Computed values

r²SCAN+rVV10 on rev-vdW-DF2 geometries run on bare Ni(111), ordered monolayer of the carboxylic acid C12H24O2 (R-COOH → RCOO* + ½ H2, R = undecyl), 4.81 molecules per nm², 1 per cell (remark: not checked against measurements; uncertain by about 0.2 μB) finished: change in the ferromagnetic slab's spin moment on coating = 0.0 μB per molecule
BEEF-vdW on rev-vdW-DF2 geometries run on clean Co(0001), ordered monolayer of the carboxylic acid C8H8O2 (R-COOH → RCOO* + ½ H2, R = benzyl), grafting density 4.76 molecules/nm², 2 per simulation cell (remark: not checked against measurements; uncertain by about 0.2 μB) finished: change in the ferromagnetic slab's spin moment on coating = 0.0 μB per molecule